First-principles data

rhombohedral Bi2Se3 [R-3m], Cu on Bi's site, in the growth that favours it most, with chemical potentials relative to the elements of -0.31 eV for Cu and -0.99 eV for Bi by r2SCAN+rVV10 with HSE06 band edges + a polaron self-interaction correction (remark: not checked against measurements) → formation energy with Fermi level at valence band top (charge -1) 1.39 eV
CH$_2$OH(ads) on NiAl(100) with Al termination by r2SCAN+rVV10//rev-vdW-DF2 (remark: the same calculation in rev-vdW-DF2 missed its lab check) → formation energy (against CH4(g), H2O(g) and H2(g)) -0.02 eV
the aqueous cleavage of the Sc-O bond of Sc(OH)2(H2O)-OSi(OH)3 (a cluster model of a silicate of Sc) by water, 3 further explicit waters, in pure water, hydrolysis by ωB97M-V/C-PCM//B3LYP-D4 (remark: this method missed its lab check; the metal has fewer neighbors than in many solids, so may react far more easily than its film; the metal may hold too few waters; ωB97M-V's barriers on metals are below measured ones; forms with a further bridge, which can be much lower, were left out) → Gibbs energy barrier at 25 °C (largest rise from the reactants or any minimum reached first) 55.0 kJ/mol, log10 of the Eyring rate per bond in s⁻¹ (25 °C, in pure water) 3.2
monoclinic HfO2 [P21/c], C on O's site next to La on Hf's site, charge -2, spin 1/2, on the O site with 4 Hf at a mean 2.20 Å, about C1 symmetry, nucleus: O with 3 Hf at 2.04 to 2.17 Å, 2.85 Å from the atom with the most spin by HSE → principal ¹⁷O hyperfine value (smallest in size) -7.43 MHz, principal ¹⁷O hyperfine value (middle in size) -7.57 MHz, principal ¹⁷O hyperfine value (largest in size) -21.6 MHz, core-polarization part of the isotropic ¹⁷O hyperfine coupling 3.63 MHz
an extra Bi atom in amorphous Ni55W45, relaxed from the largest voids, mean over sites by r²SCAN (remark: not checked against measurements; a learned potential made the glass; other atoms move most in some hops) → solution energy at the easiest hop's saddle (against bulk Bi) 4.14 eV
diamond-cubic germanium [#227], S$_{Ge}$–O$_{i}$ center, at the measured lattice, charge +1, spin 1/2, about C1 symmetry, nucleus: Ge with 4 Ge at 2.43 to 2.45 Å, 2.43 Å from the atom with the most spin by HSE → net spin on the atom (in its Voronoi cell) 0.041 electrons, net s spin on the atom (in its PAW sphere) 0.002 electrons, net p spin on the atom (in its PAW sphere) 0.009 electrons, net d spin on the atom (in its PAW sphere) 0.004 electrons
elementary step CHCHCHCHC* + * → CCHCHCHC* + H* on Pt(111) by optB88-vdW//rev-vdW-DF2 (remark: not checked against measurements) → reaction energy (each species adsorbed separately) -0.20 eV
zinc-blende gallium monoarsenide [#216], point defect W$_{Ga}$, charge +1, spin 1, about Td symmetry, nucleus: As with 4 Ga at 2.45 to 2.46 Å, 6.18 Å from the atom with the most spin, mean of 12 alike by r2SCAN on HSE06 geometries → quadrupole coupling eQVzz/h of ⁷⁵As 11.9 MHz, net spin on the atom (in its Voronoi cell) 0.003 electrons
a-In–Ga–Zn–O with cation ratio In:Ga:Zn = 2:1:1, 13 non-hydroxyl O atoms (those within 4 Å of the defect) at interstitial H (charge +1; as a hydroxyl; nearest metals Zn at 2.5 Å, In at 2.5 Å, Ga at 2.7 Å, In at 2.7 Å and In at 2.9 Å) by r²SCAN (remark: not checked against measurements; a learned potential made the glass; includes a lasting rearrangement of the glass; without the cell's charged background, about 0.2 eV higher per unit of positive charge) → mean initial-state O 1s binding-energy shift (relative to the same atoms without the defect) 0.07 eV
wurtzite gallium mononitride, point defect Bi$_{Ga}$, defects of charge +2 at 1×10²⁰ cm⁻³, no scattering by free electrons or holes, mean over crystal directions by PBEsol (partly with r2SCAN force constants) + T-matrix and Boltzmann transport (remark: the same calculation in r2SCAN missed its lab check on dopants that give free carriers; the defect's scattering is probably a little low; from a small supercell, whose images affect the defect strongly) → reduction of the lattice thermal conductivity at 300 K 61 %, added thermal resistivity at 300 K 7.1 m K/kW
Al$_{0.25}$Ga$_{0.75}$N/Si$_3$N$_4$ heterostructure formed on the polar surfaces of Al$_{0.25}$Ga$_{0.75}$N, N atom (bonded to 1 H at 1.03 Å, 2 Si at 1.90 to 1.91 Å and 1 Ga at 2.12 Å; 4.0 Å from the defect's centre; 1.4 Å into the amorphous Si3N4 from the interface at the metal face (0001) of Al0.25Ga0.75N) at a Ga dangling bond (backed by three N) (charge +1; 1.1 Å into the Al0.25Ga0.75N from the interface at the metal face (0001) of Al0.25Ga0.75N) in a stack by PBEsol ΔSCF on HSE06 geometries (remark: atoms' shifts narrowly missed their lab check; one small model of the interface) → core-level N 1s binding-energy shift (relative to the same atom without the defect) 0.44 eV, initial-state part of the N 1s shift (relative to the same atom without the defect) 0.43 eV, final-state (screening) part of the N 1s shift (relative to the same atom without the defect) 0.01 eV
reaction CN* → C* + N* on Ru/Si-terminated CsCl-type RuSi(110) precovered with 14.4 Si per nm², 0.97 nm² of surface per periodic cell by RPBE//rev-vdW-DF2 (remark: not checked against measurements; the surface itself rearranges; an adsorbed state may be short-lived) → reaction energy (each species adsorbed separately) -0.69 eV
first intermediate (IM1) of the aqueous Ti(OH)F$_2$-OTi(OH)$_3$ + H$_3$PO$_4$ reaction (Ti–O cleavage, TiO$_2$ cluster model), 3 further explicit waters, etchant at 1 mol/L, a path on which the metal first binds the new group; at this point: with the bond whole and a new group other than water on the metal by ωB97M-V/SMD//B3LYP-D4 → Ti-O Wiberg bond order (bond to the leaving group) 1.12, intrinsic atomic orbital charge on the central Ti 1.55 e, intrinsic atomic orbital charge on the leaving O -0.66 e
non-crystalline MgSiO$_3$, reaction Si-O + HBr → Si-Br + H-O of one molecule with one Si-O bond, one site chosen for a low-lying TS, bond length 1.64 Å, attacked Si neighbors: 4 O, leaving O neighbors: 1 Si + 2 Mg, angles to the bond: 116°, 134° by rev-vdW-DF2 on r2SCAN+rVV10 geometries (remark: not checked against measurements; a learned potential made the glass; other bonds change too; the search is unsure in glasses with a metal) → energy of the molecule beside the bond before it reacts (relative to the free gas and the empty glass) 1.17 eV
a-Si:H with C_H = 10 at.% (simulation cell: H$_{12}$Si$_{108}$), reaction Si-H + CH3OH → Si-OCH3 + H2 of one molecule with one Si-H bond, one 1.49 Å Si–H bond chosen for a low-energy product, attacked Si bonded to 1 H and 3 Si, leaving H bonded to 1 Si by r2SCAN+rVV10 (remark: this method missed its lab check on reaction energies; a learned potential made the glass; some cells of the glass have a lower form) → reaction energy (from the free gas and the empty glass, with the by-product removed to the gas, negative if favourable) -0.81 eV
hafnium zirconate [#2], point defect Co$_{Zr}$, ordered alloy by HSE (remark: this method missed its lab check on levels) → zero phonon line (electron capture at charge -1) 3.34 eV, relaxation energy (electron capture at charge -1) 0.99 eV, mean phonon energy (electron capture at charge -1) 73 meV, lower bound on the Huang Rhys factor (electron capture at charge -1) 13.5, classical barrier to nonradiative capture (electron capture at charge -1) 1.39 eV, emission peak if radiative (electron capture at charge -1) 2.34 eV